First-principles data

* monoclinic In3BiSSeTe4 (Cm, no. 8): rVV10 ΔHf -0.3 eV atom⁻¹
* monoclinic TaTi2Nb3Pt2 (C2, no. 5): r2SCAN ΔHf -0.6 eV atom⁻¹
* trigonal Rh2NiIn3 (P-3m1, no. 164): WC (remark: doubtful: it includes the strain energy of another functional's geometry) ΔHf -0.3 eV atom⁻¹
* hexagonal Y2CuAs2 (P6_3/mmc, no. 194): PET-MAD-S 1.6 (machine-learned potential) ΔHf -1.3 eV atom⁻¹
* orthorhombic NbRuP (Pnma, no. 62): PBEsol ΔHf -0.9 eV atom⁻¹
* CoNi5 (P4/mmm): PBEsol ΔHf 0.0 eV atom⁻¹
* orthorhombic ordered Al0.6Ga0.4P (Imm2, no. 44): r2SCAN ΔHf -0.7 eV atom⁻¹
* orthorhombic Cd2GeAs4 (Pnma, no. 62): MACE-MPA-0 (machine-learned potential) ΔHf -0.1 eV atom⁻¹
* Y2Pd12BiSb (I4/mmm): BEEF-vdW ΔHf -0.6 eV atom⁻¹
* hexagonal Ta2V3Sn (P6_3/mmc, no. 194): PBEsol ΔHf -0.1 eV atom⁻¹
* MgCoAs (Pnma): HSE06 (remark: doubtful: it includes the strain energy of another functional's geometry) ΔHf -0.2 eV atom⁻¹
* trigonal Ni3Au2CuSn6 (P-31m, no. 162): PBEsol ΔHf -0.2 eV atom⁻¹
* BaPtNiAl5 (Imm2): PBEsol ΔHf -0.6 eV atom⁻¹
* cubic ZrCu2Zn (Fm-3m, no. 225): MS1 (remark: doubtful: it includes the strain energy of another functional's geometry) ΔHf -0.3 eV atom⁻¹
* trigonal LaYZn2In2 (P-3m1, no. 164): HSE06 (remark: doubtful: it includes the strain energy of another functional's geometry) ΔHf -0.6 eV atom⁻¹
* cubic LaYCu2 (Fm-3m, no. 225): PBEsol ΔHf -0.1 eV atom⁻¹
* tetragonal rubidium calcium fluoride (RbCaF3) (P4/mbm, no. 127): r²SCAN+D3(BJ)-ATM ΔHf -3.8 eV atom⁻¹
* cubic MnBe3Se4 (P-43m, no. 215): HSE06 (remark: not the ground state) ΔHf -0.9 eV atom⁻¹
* K4InGa3S8 (P1): WC (remark: doubtful: it includes the strain energy of another functional's geometry) ΔHf -1.1 eV atom⁻¹
* monoclinic Zr2TiSn2Se10 (C2/m, no. 12), two-dimensional (2D) nanosheet, 1-layer: LDA (remark: doubtful: it includes the strain energy of another functional's geometry) ΔHf -0.8 eV atom⁻¹
* trigonal NaLi3C2O6 (P-3m1, no. 164): HSE06 ΔHf -1.8 eV atom⁻¹
* L10 VRh: r2SCAN ΔHf -0.4 eV atom⁻¹
* orthorhombic Tl2O2ClBr (Pmm2, no. 25): LAK (remark: doubtful: it includes the strain energy of another functional's geometry) ΔHf -0.8 eV atom⁻¹
* monoclinic Hf3ZrNi2Ge2Si2 (Cm, no. 8): BEEF-vdW (remark: doubtful: it includes the strain energy of another functional's geometry) ΔHf -0.8 eV atom⁻¹